| formula | space group | theory | remark | CBM effective mass [m_e] |
|---|---|---|---|---|
| ZnIr2Se4 | Fd-3m | r2SCAN | - | 0.27 |
| CaFeBiHfO6 | R3 | r2SCAN | not the ground state | 2.85 |
| SrAsH | #160 | rMGGAC | - | 0.39 |
| YSO | #64 | r2SCAN+D3(BJ) | - | 0.54 |
| In$_5$Al$_2$Sb$_7$ | #119 | HSE06 | - | 0.04 |
| AgAl3As2Se2 | P-4m2 | PBEsol | - | 0.12 |
| LiCa2AsO | P4/mmm | PBEsol | - | 0.15 |
| H$_4$FeO$_2$Br$_2$ | #12 | PBEsol+U | doubtful | 1.86 |
| InGa2AlP3Sb | Cm | PBEsol | - | 0.14 |
| Cd3Zn2Se3Te2 | Cm | HISS | - | 0.13 |
| SrCu$_2$S$_2$ | #139 | optPBE-vdW | - | 0.19 |
| ordered Sc$_{0.2}$In$_{0.6}$Ga$_{0.2}$N | #160 | HISS | - | 0.21 |
| Be$_3$ZnS$_2$Se$_2$ | #160 | PBEsol | - | 0.37 |
| CsZn₂BO₃Cl₂ | R32, #155 | PBEsol | - | 0.48 |
| CsKAgSb | #40 | r2SCAN | - | 0.69 |
| LiHfRhSi | #216 | LDA | doubtful | 0.90 |
| In2Ga2AlAs4P | Cm | r2SCAN | - | 0.07 |
| Ga4TeS3 | P3m1 | HSE06+D3(BJ) | - | 0.45 |
| ZnBe$_4$SSe$_4$ | #119 | PBEsol | - | 0.42 |
| Ga$_2$Te$_5$ | #36 | rVV10 | doubtful | 0.33 |
| B$_5$P$_2$AsSb$_2$ | #160 | LDA | - | 0.35 |
| TlHSe | #6 | r2SCAN+rVV10 | - | 0.35 |
| KGaGeS$_4$ | #82 | LDA | - | 0.39 |
| Cu2ZnCdV2O8 | C2/m | r2SCAN-L | doubtful | 6.17 |
| BaSeS | #63 | r2SCAN+D3(BJ) | - | 0.57 |
| ordered CaMg$_2$Te$_{0.5}$S$_{2.5}$ | #12 | r2SCAN | doubtful | 0.48 |
| Fr2KYI6 | Fm-3m | r2SCAN+SOC | doubtful | 1.25 |
| NaAg$_2$GaCl$_6$ | #146 | r2SCAN+SOC | - | 0.43 |
| I$_8$Br$_3$Cl | #1 | rVV10 | - | 0.72 |
| CaInCl$_3$ | #63 | PBEsol | - | 0.51 |
| Mg$_4$SnSSe$_4$ | #160 | PBEsol | - | 0.28 |
| ordered Be$_2$ZnS$_{1.5}$Se$_{1.5}$ | #156 | PBEsol | - | 0.42 |